Formula & Symmetry & System & Method & Remark & Result & measured \\
\hline
UAuGa & P6$_3$/mmc & - & r2SCAN meta-GGA & - & magnetization M 1.02 μB/atom & - \\
TiCoRhSi & Cmmm & under biaxial strain of +2% in the (001) plane & DFT (PBEsol) & - & density of states within about 0.4 eV of the Fermi energy 0.645 states/eV per atom; ΔE vs. the undeformed cell 13.36 meV atom⁻¹; mean biaxial stress (tension positive) 8.587 GPa & - \\
FeCuSbAsO$_6$ & R3 & - & r2SCAN meta-GGA & - & magnetization M 0.30 μB/atom & - \\
Co3Cu3Al2 & Amm2 & - & PET-OMat-S (machine-learned potential) & - & formation energy per atom -0.17 eV atom⁻¹ & - \\
W$_2$CoAg & Pmm2 & - & vdW-DF & - & computed band gap E$_g$ 0.00 eV & - \\
yttrium fluoroselenide & P6$_3$/mmc & - & r2SCANh & - & computed band gap E$_g$ 2.85 eV & - \\
ZnMnSi & P4/nmm & - & r2SCAN meta-GGA & not the ground state & formation energy per atom -0.11 eV atom⁻¹ & - \\
MoNb$_2$Si$_3$Ge$_3$ & C2 & - & SevenNet-l3i5 (machine-learned potential) & without LO-TO splitting & highest-frequency Γ mode without LO–TO splitting 363 cm⁻¹ & - \\
Au$_2$HgGeS$_3$Se & Cm & - & AM05 & - & atomic volume 23.2 Å³/atom & - \\
ZrVCu2Ga4 & P4mm & +3% uniaxial strain along [100], other dimensions held & PET-OMat-S (machine-learned potential) & - & ΔE vs. the undeformed cell 6.218 meV atom⁻¹; uniaxial stress (tension positive) 4.160 GPa & - \\
Mn$_2$Co$_3$Ga & P$\bar{3}$m1 & - & MACE-MPA-0 (machine-learned potential) & - & B$_0$ 172 GPa & - \\
RbSbSeTe & R3m & on the lattice of KSbSeTe & HSE06 hybrid DFT & - & computed E$_g$ (direct) 1.894 eV & - \\
Eu2H3I & P-3m1 & - & DFT (PBEsol) & without LO-TO splitting & highest-frequency Γ mode without LO–TO splitting 999 cm⁻¹ & - \\
VMn3Pd12 & P4/mmm & - & DFT (PBEsol) & - & atomic volume 14.2 Å³/atom & - \\
AlYAg$_2$ & Fm$\bar{3}$m & - & HSE06 hybrid DFT & - & computed band gap E$_g$ 0.00 eV & - \\
SrPdP$_6$ & C2/m & - & r2SCAN meta-GGA & - & lattice parameter a 8.303 Å; cell length b 8.049 Å; unit cell dimension c 6.168 Å; crystal density 3.641 g/cc; average nearest-neighbor distance 2.353 Å; β angle of the conventional unit cell 122.8 deg & - \\
InGa$_6$Sb$_3$As$_4$ & R3m & - & SevenNet-l3i5 (machine-learned potential) & - & atomic volume 27.0 Å³/atom & - \\
MnRh$_2$TeO$_8$ & P2/m & - & OFR2 & - & density of states within about 0.4 eV of the Fermi energy 0.382 states/eV per atom; spin polarization near E$_F$ 6.42 %; maximum spin magnetic moment on a single atom 2.718 Bohr magnetons & - \\
Mg2SSe & Fmmm & - & DFT (PBEsol) & - & formation energy per atom -1.37 eV atom⁻¹ & - \\
Ca$_2$PdAu$_3$Cd$_2$ & P3m1 & at the lattice parameters of Ca$_2$PdAu$_3$In$_2$ & LAK & - & computed band gap E$_g$ 0.00 eV & - \\
Ag$_2$PbSnO$_4$ & P$\bar{6}$m2 & at the lattice parameters of Na$_2$PbSnO$_4$ & r2SCAN meta-GGA & - & average nearest-neighbor distance 2.125 Å; Ag-site bond length averaged over the 5 nearest neighbours 2.345 Å & - \\
Mg$_3$Lu$_4$Ga & P4/mmm & - & OFR2 & - & density of states within about 0.2 eV of the Fermi energy 0.789 states/eV per atom & - \\
AgCuCl$_6$ & R$\bar{3}$ & pressurized to 4.5 GPa & r2SCAN meta-GGA & - & ΔV/V -11.37 % & - \\
C$_7$H$_8$O$_2$Te & P$\bar{1}$ & pressurized to 4 GPa & MACE-MPA-0+D3(BJ) (machine-learned potential) & without LO-TO splitting & highest-frequency Γ mode without LO–TO splitting 3165 cm⁻¹ & - \\
WAlO4 & C2/m & +1% biaxial strain in the (100) plane & DFT (PBEsol) & - & ΔE vs. the undeformed cell 2.309 meV atom⁻¹; mean biaxial stress (tension positive) 3.900 GPa & - \\
ordered Sn$_2$HgS$_{1.5}$Te$_{1.5}$ & Pm & pressurized to 3 GPa & HSE06 hybrid DFT & - & longest Hg–neighbour distance in the first coordination sphere 2.477 Å; ΔV/V -6.364 % & - \\
Mg$_2$PdAl & P4/mmm & - & DFT (PBEsol) & - & density of states within about 0.2 eV of the Fermi energy 0.346 states/eV per atom; average electron speed at the Fermi level 9.116 10⁵ m/s & - \\
BeCuGaS3 & Cc & - & MACE-MPA-0+D3(BJ) (machine-learned potential) & - & formation energy per atom -0.80 eV atom⁻¹ & - \\
Fe₆NiIrAl₈ intermetallic & I4/mmm, no. 139 & - & PET-OMat-S (machine-learned potential) & - & atomic volume 12.1 Å³/atom & - \\
pyrite-type nickel diphosphide & - & - & rSCAN & - & computed band gap E$_g$ 0.00 eV & NiP2 (monoclinic, C2/c): band gap 0.5 eV (polycrystal, thermal gap extrapolated to 0 K, resistivity vs temperature) \\
KIrO$_2$ & P$\bar{3}$m1 & - & GAM & - & formation energy per atom -0.59 eV atom⁻¹ & - \\
Hf$_3$NbO$_8$ & Cmmm & ε_[001] = +2%, uniaxial & rev-vdW-DF2 & doubtful: a missing or small moment may come from starting with too little spin, or none & density of states within about 0.4 eV of the Fermi energy 0.404 states/eV per atom & - \\